Calculated properties

gallium mononitride, defect pair of P replacing N and Mn replacing Ga, charge +1, spin 3/2, about Cs symmetry, nucleus: Mn with 3 N at 1.88 to 1.89 Å and 1 P at 2.21 Å, part of the defect and with the most spin by PBEsol on HSE06 geometries (remark: not checked against measurements) -> e²Qq/h (⁵⁵Mn) -75.0 MHz